DFT results

r²SCAN+rVV10 predicts that Sn2ReS3Se3 (space group Cm) has a ρ of 6.215 g cm⁻³, a mean nearest-neighbor separation of 2.522 Å, a lattice parameter along the a axis of 12.45 Å, a b-axis lattice constant of 3.451 Å, a c of 10.39 Å and a cell angle beta (conventional cell) of 115.1 degrees.

MS1 predicts that TiCoCu4 (space group F-43m) (on the lattice of ZrCoCu4) has an average DOS within approximately ±0.2 eV of the Fermi level of 0.663 states/eV per atom, a spin polarisation of the electronic states near the Fermi level of -15.00 % and a maximum local spin moment of 1.840 Bohr magnetons.

PBEsol predicts that Co$_{2}$CuIn$_{4}$ (space group C2/m) has a frequency of the lowest Γ-point optical mode (negative values denote imaginary frequencies) of 36.19 cm⁻¹.

r2SCAN predicts that CoO$_{8}$Ti$_{4}$ (space group C2/m) has a net magnetization of 0.08 μB/atom.

PBEsol gives Al$_{6}$Ba$_{4}$O$_{12}$Te (space group I$\bar{4}$3m) a ν (Hill average) of 0.302, a longitudinal sound velocity v$_{l}$ (polycrystalline) of 5.982 km s⁻¹, a transverse wave speed c$_{T}$ in a polycrystalline solid of 3.186 km s⁻¹ and a Debye characteristic temperature from elastic data of 396.2 K.

PBEsol predicts that Ag7Cu (space group P4/mmm) (+1% biaxial strain in the (110) plane) has a calculated band gap E$_{g}$ of 0.00 eV.

r2SCAN predicts that Ca$_{2}$CdMgP$_{4}$Sr$_{2}$ (space group Cm) (+1% uniaxial strain along [100]) has a reciprocal of the direction-averaged inverse hole effective mass of 0.455 m_0, a strain energy of 0.516 meV atom⁻¹ and a σ$_{uniaxial}$ (tensile > 0) of 0.686 GPa.

HSE06+D3 predicts that Br$_{2}$H$_{2}$Hf$_{2}$STe (space group Pm) has a strong-absorption edge at α = 10 × 10⁴ cm⁻¹ of 2.723 eV, a R(589 nm) of 23.47 %, a n(589 nm) of 2.880, a 589 nm extinction coefficient of 0.000, a n(193 nm) of 2.358 and a 193 nm extinction coefficient of 1.724.

PBEsol predicts that Bi$_{3}$Cd$_{4}$Cs (space group P4/mmm) (on the lattice of RbCd4Bi3) has a calculated band gap E$_{g}$ of 0.00 eV.

GFN1-xTB (tight binding) gives AgPt$_{7}$ (space group Fm$\bar{3}$m) a frequency of the lowest Γ-point optical mode (negative values denote imaginary frequencies) of 80.77 cm⁻¹.

r2SCAN gives MoPd5 (space group P-62m) a lattice parameter along the a axis of 4.801 Å, a c of 4.460 Å, a ρ of 11.71 g cm⁻³ and a mean nearest-neighbor separation of 2.735 Å.

r²SCAN+rVV10 gives C$_{26}$H$_{18}$N$_{4}$Ni (space group Cmc2$_{1}$) (at 3 GPa) a reciprocal of the direction-averaged inverse hole effective mass of 2.229 m_0.

PBEsol gives Br$_{4}$Cl$_{2}$LiRbTe (space group C2) (on the lattice of CsLiTeBr4Cl2) (remark: doubtful) a reciprocal of the direction-averaged inverse hole effective mass of 6.608 m_0.

PBEsol gives Ba2Pt (space group R-3m) a calculated band gap E$_{g}$ of 0.00 eV.

rSCAN predicts that AsBeCs$_{4}$P (space group R3m) has a formation energy from the elements of -0.49 eV atom⁻¹.

PET-OMat-S (machine-learned potential) gives Cl$_{6}$CsMnSc (space group P312) a bulk modulus K of 15 GPa.

LDA predicts that FeSnY (space group P4/nmm) (on the lattice of YFeGe) has an average DOS within approximately ±0.2 eV of the Fermi level of 1.055 states/eV per atom, a spin polarisation of the electronic states near the Fermi level of -28.79 % and a maximum local spin moment of 0.360 Bohr magnetons.

PBEsol gives Ga4TiO8 (space group C2/m) (at 6 GPa) an atomic volume of 10.8 Å^3/atom.

AM05 predicts that NbO$_{8}$Ru$_{3}$ (space group C2/m) (at 5 GPa) has an atomic volume of 10.6 Å^3/atom.

r²SCAN+D3(BJ) gives C$_{14}$H$_{10}$N$_{2}$ (space group P2$_{1}$/c) (at 0.5 GPa) (remark: doubtful: the cell may not be fully relaxed; without LO-TO splitting) a maximum zone-center phonon frequency (no LO-TO splitting) of 3575 cm⁻¹.

HSE06+BSE gives ClF$_{6}$Rb (space group R$\bar{3}$m) a lowest direct exciton binding energy of 2.895 eV and a lowest bright exciton energy of 2.464 eV.

r2SCAN predicts that C$_{3}$Hf$_{3}$N$_{2}$V$_{2}$ (space group I4/mmm) has an average DOS within approximately ±0.2 eV of the Fermi level of 0.468 states/eV per atom, a polycrystalline shear modulus in the Voigt-Reuss-Hill approximation of 181.4 GPa, a Hill Young's modulus E$_{H}$ of 441.6 GPa, a C$_{11}$ of 536.1 GPa, a C$_{12}$ of 172.5 GPa and a C$_{13}$ of 116.0 GPa.

PBEsol predicts that CuS$_{4}$Sn$_{2}$Y (space group P2/m) has an atomic volume of 21.2 Å^3/atom.

r2SCAN gives BiCoTa$_{3}$ (space group P2$_{1}$/m) an avg. 1NN shell distance (Ta site) of 2.820 Å.

PBEsol+DMFT gives Ca$_{2}$Co$_{2}$N$_{3}$ (space group C2/m) (at 5 GPa) a largest screened d-shell local moment in the paramagnetic phase of 0.435 Bohr magnetons, an instantaneous d-shell moment (maximum over sites) of 1.645 Bohr magnetons and a mass enhancement factor of 1.540.

TASK gives Mg$_{2}$PbSe$_{2}$SnTe$_{2}$ (space group P3m1) (-3% biaxial strain in the (0001) plane, other dimensions held) a conduction-band effective mass of 0.44 m_0.

PET-OMat-S (machine-learned potential) predicts that PdSi$_{3}$Zr$_{3}$ (space group C2/m) has a formation energy from the elements of -0.94 eV atom⁻¹.

PBEsol gives CuGa$_{2}$In$_{2}$O$_{8}$Zn (space group Pm) (-2% uniaxial strain along [010]) an atomic volume of 11.6 Å^3/atom.

MGGAC gives CCrFe$_{2}$Sn (space group P4/mmm) (+2% biaxial strain in the (001) plane) a calculated band gap E$_{g}$ of 0.00 eV.

r2SCAN gives B$_{4}$MgMn$_{2}$W (space group Pmmm) a formation energy from the elements of -0.18 eV atom⁻¹.

BLYP+SOC predicts that tetragonal pentavanadium trisilicide has a calculated band gap E$_{g}$ of 0.00 eV. In the lab, it shows a band gap of 0 eV (metallic, no gap).

PBEsol gives HfPd$_{8}$ (space group I4/mmm) an average DOS within approximately ±0.2 eV of the Fermi level of 0.946 states/eV per atom.